gas-phase reaction Ti(NMe2)4(SMe2) → Ti(NMe2)4 + Me2S by PBE0-D3(BJ) (remark: a ligand is only loosely held) => reactant Ti-S distance to the leaving group 4.396 Å, total Wiberg-Mayer bond order to the leaving ligand 0.00, total Bader charge of the departing ligand in the reactant complex 0.00 e, vertical electronic dissociation energy (unrelaxed fragments) 26 kJ mol⁻¹
gas-phase reaction Ti(SMe)4 → Ti(SMe)3 + SMe by PBE0-D3(BJ) => reactant Ti-S distance to the leaving group 2.283 Å, total Wiberg-Mayer bond order to the leaving ligand 1.05, compliance-based force constant of the bond that breaks 191 N/m, total Bader charge of the departing ligand in the reactant complex -0.47 e, vertical electronic dissociation energy (unrelaxed fragments) 333 kJ mol⁻¹